Computed values

DFT-r2SCAN gives interstitial F at the coincidence interface of Al-terminated θ-CuAl2(001) with Ti(0001) (1.08 nm² of interface per solute atom, supercell with 3:15 surface cells, rotation angle 15°, in-plane strains in Ti of 0.1% and -3.6%) (remark: not checked against measurements; an idealized interface, with no sites tried inside the Ti; the partner has distorted; may depend strongly on the coverage; the host has moments that may be an artifact; the interface was relaxed in a higher electronic state; the conductor would break within itself first; the fracture surfaces are metastable) a free-surface segregation energy from an interstitial site in bulk CuAl2 (negative if bound) (solute on the Ti fracture surface) of -2.66 eV.